Calculated properties

crystal, symmetry, case, functional, remark, result
wurtzite zinc oxide, -, "(Cu_Zn + V_Zn) complex, charge -1, spin 1, about Cs symmetry, nucleus: Cu with 4 O at 1.82 to 1.93 Å, part of the defect and with the most spin", HSE06, "not checked against measurements; rough, as it's sensitive to the k-mesh", copper-63 quadrupolar coupling constant 69.5 MHz; quadrupolar asymmetry parameter ηQ 0.61
quartz (silica), "P3₂21, trigonal", "Cuᵢ defect, charge +2, spin 1/2, about C1 symmetry, nucleus: Cu with 4 O at 1.89 to 2.26 Å, part of the defect and with the most spin", HSE06, not checked against measurements, copper-63 quadrupolar coupling constant -81.9 MHz; quadrupolar asymmetry parameter ηQ 0.55
monoclinic ordered Hf₀.₅Zr₀.₅O₂, "Pc, monoclinic", "Cu_Hf defect, polar orthorhombic phase, Hf and Zr in alternate (001) planes, charge -2, spin 1/2, about C1 symmetry, nucleus: Cu with 5 O at 1.99 to 2.21 Å, part of the defect and with the most spin", PBEsol on HSE06 geometries, not checked against measurements, copper-63 quadrupolar coupling constant 92.2 MHz
C, Fd-3m, "Cu on C's site, charge +1, spin 1, about C3v symmetry, nucleus: Cu with 7 C at 1.79 to 2.48 Å, part of the defect and with the most spin", r2SCAN on HSE06 geometries, not checked against measurements, copper-63 quadrupolar coupling constant -83.9 MHz
alpha-Al2O3, R-3c, "interstitial Cu, charge +2, spin 1/2, about Ci symmetry, nucleus: Cu with 6 O at 1.93 to 2.06 Å and 2 Al at 2.25 Å, part of the defect and with the most spin", DD-PBE0 on HSE06 geometries, not checked against measurements, copper-63 quadrupolar coupling constant 134 MHz
zinc-blende Si₀.₅Ge₀.₅, "F4̄3m, cubic", "Cu_Si defect, an ordered alloy, charge -2, spin 1/2, about Cs symmetry, nucleus: Cu with 4 Ge at 2.32 to 2.36 Å, part of the defect, 2.36 Å from the atom with the most spin", DD-PBE0 on HSE06 geometries, not checked against measurements, copper-63 quadrupolar coupling constant -36.3 MHz
tetragonal strontium titanate, "I4/mcm, tetragonal", "Cu_Ti defect, charge -1, spin 1, about C1 symmetry, nucleus: Cu with 6 O at 1.97 to 2.00 Å, part of the defect and with the most spin", r2SCAN on HSE06 geometries, not checked against measurements; some of the distortion may be the host's own, copper-63 quadrupolar coupling constant 1.42 MHz
diamond cubic Si, Fd-3m, "Zn on Si's site next to interstitial Cu, charge 0, spin 1/2, about Cs symmetry, nucleus: Cu with 1 Zn at 2.32 Å and 7 Si at 2.52 to 2.89 Å, part of the defect, 2.53 Å from the atom with the most spin", DD-PBE0 on HSE06 geometries, "not checked against measurements; the sign means little, as η is near 1", copper-63 quadrupolar coupling constant -8.23 MHz
orthorhombic disilicon dinitride oxide, "Cmc2₁, orthorhombic", "Cu_Si defect, charge 0, spin 3/2, about C1 symmetry, nucleus: Cu with 1 O at 1.81 Å and 3 N at 1.87 to 1.89 Å, part of the defect and with the most spin", r2SCAN on HSE06 geometries, not checked against measurements, copper-63 quadrupolar coupling constant 29.6 MHz
monoclinic zirconia, "P2₁/c, monoclinic", "Cu_Zr defect, charge 0, spin 1/2, about C1 symmetry, nucleus: Cu with 4 O at 1.81 to 1.89 Å, part of the defect, 3.07 Å from the atom with the most spin", HSE06, not checked against measurements, copper-63 quadrupolar coupling constant 99.7 MHz; quadrupolar asymmetry parameter ηQ 0.15
4H-SiC, P63mc, "Cu on Si's site, 4H polytype, charge -1, spin 1, on the hexagonal site of Si, about C3v symmetry, nucleus: Cu with 4 C at 2.00 to 2.03 Å, part of the defect and with the most spin", HSE06, not checked against measurements; not fully relaxed, copper-63 quadrupolar coupling constant 76.2 MHz; quadrupolar asymmetry parameter ηQ 0.00